Computed values

According to r2SCAN+rVV10, anatase TiO2 with 1 Hf for Ti in 8 formula units ((101) film at +2% biaxial strain, space group P1, the ideal anatase cell's axes) (remark: this method missed its lab check; the cell is polar, so this may be a frozen ferroelectric's response; r2SCAN+rVV10 missed a lab check of how strain shifts anatase's soft mode) has a soft-mode frequency along a of 111 cm-1, a soft-mode frequency along b of 85 cm-1, a soft-mode frequency along c of 292 cm-1, a soft-mode share of the ionic permittivity along a of 0.23, a soft-mode share of the ionic permittivity along b of 0.15 and a soft-mode share of the ionic permittivity along c of 0.21.
At the DFT (PBEsol) level, rutile TiO2 ((101) film strained 50% of the way to the lattice of WO2, space group P1, the ideal rutile cell's axes) (remark: the same calculation in r2SCAN+rVV10 missed its lab check; r2SCAN+rVV10 missed a lab check of how strain shifts anatase's soft mode; undoped rutile TiO2 comes out much too soft) shows a soft-mode frequency along a of 95 cm-1, a soft-mode frequency along b of 85 cm-1, a soft-mode frequency along c of 95 cm-1, a soft-mode share of the ionic permittivity along a of 0.43, a soft-mode share of the ionic permittivity along b of 0.11 and a soft-mode share of the ionic permittivity along c of 0.68.
At the DFT-LDA level, TiO2 in the rutile structure with Ti partially replaced by Al and Ta (1 and 1, respectively, in 8 formula units) (most stable candidate in the search, +2% biaxially strained (001) layer with Cm symmetry, rutile prototype axes with b ≥ a) (remark: the same calculation in r2SCAN+rVV10 missed its lab check; the cell is polar, so this may be a frozen ferroelectric's response; r2SCAN+rVV10 missed a lab check of how strain shifts anatase's soft mode; undoped rutile TiO2 comes out much too soft) shows a soft-mode frequency along a of 78 cm-1, a soft-mode frequency along b of 78 cm-1, a soft-mode frequency along c of 120 cm-1, a soft-mode share of the ionic permittivity along a of 0.22, a soft-mode share of the ionic permittivity along b of 0.22 and a soft-mode share of the ionic permittivity along c of 0.22.
According to DFT-LDA, MgO in the rock-salt structure with Ba occupying 4 of the 16 Mg sites in the cell (SG P1, 1 SQS cell, unstressed, pc axes a ≤ b ≤ c) (remark: the same calculation in r2SCAN+rVV10 missed its lab check; the rock-salt cell is probably only metastable; the rock-salt cell is partly reconstructed) has a soft-mode frequency along a of 66 cm-1, a soft-mode frequency along b of 131 cm-1, a soft-mode frequency along c of 46 cm-1, a soft-mode share of the ionic permittivity along a of 0.24, a soft-mode share of the ionic permittivity along b of 0.11 and a soft-mode share of the ionic permittivity along c of 0.20.
According to r2SCAN+rVV10, a perovskite cell of 4 SrTiO3 units with 1 of its strontium atoms replaced by barium ((001) film at +2% biaxial strain, space group Pmm2, pseudocubic axes a ≤ b) (remark: this method missed its lab check; functionals give different space groups; for one orientation of the dopants; the cell is polar, so this may be a frozen ferroelectric's response; r2SCAN+rVV10 missed a lab check of how strain shifts anatase's soft mode; omits the quantum motion that keeps real SrTiO3 non-polar) has a soft-mode frequency along a of 117 cm-1, a soft-mode frequency along b of 117 cm-1, a soft-mode frequency along c of 132 cm-1, a soft-mode share of the ionic permittivity along a of 0.18, a soft-mode share of the ionic permittivity along b of 0.18 and a soft-mode share of the ionic permittivity along c of 0.23.
According to DFT-LDA, a superlattice of alternating (110) layers of rock-salt MgO and BeO (7 and 1 cation planes in turn, stress-free, space group Pm, pseudocubic axes a ≤ b) (remark: the same calculation in r2SCAN+rVV10 missed its lab check) has a soft-mode frequency along a of 419 cm-1, a soft-mode frequency along b of 419 cm-1, a soft-mode frequency along c of 407 cm-1, a soft-mode share of the ionic permittivity along a of 0.22, a soft-mode share of the ionic permittivity along b of 0.22 and a soft-mode share of the ionic permittivity along c of 0.61.
According to r2SCAN+rVV10, anatase TiO2 with 2 Er for Ti and 1 O vacancy in 8 formula units (lowest arrangement found, stress-free, space group P1, the ideal anatase cell's axes a ≤ b) (remark: this method missed its lab check; the anatase cell is probably only metastable; the anatase cell is partly reconstructed) has a soft-mode frequency along a of 515 cm-1, a soft-mode frequency along b of 122 cm-1, a soft-mode frequency along c of 87 cm-1, a soft-mode share of the ionic permittivity along a of 0.08, a soft-mode share of the ionic permittivity along b of 0.19 and a soft-mode share of the ionic permittivity along c of 0.11.
At the r2SCAN+rVV10 level, Y-doped rutile TiO2 with 2 Y replacing Ti and 1 O vacancy per 8 formula units ((110) film commensurately strained to a IrO2 substrate, minimum-energy configuration among those examined, Cm symmetry, ideal rutile axes ordered a ≤ b) (remark: this method missed its lab check; the rutile cell is partly reconstructed; functionals disagree on how polar it is; for one orientation of the dopants; the cell is polar, so this may be a frozen ferroelectric's response; r2SCAN+rVV10 missed a lab check of how strain shifts anatase's soft mode; undoped rutile TiO2 comes out much too soft) shows a soft-mode frequency along a of 132 cm-1, a soft-mode frequency along b of 121 cm-1, a soft-mode frequency along c of 51 cm-1, a soft-mode share of the ionic permittivity along a of 0.26, a soft-mode share of the ionic permittivity along b of 0.15 and a soft-mode share of the ionic permittivity along c of 0.62.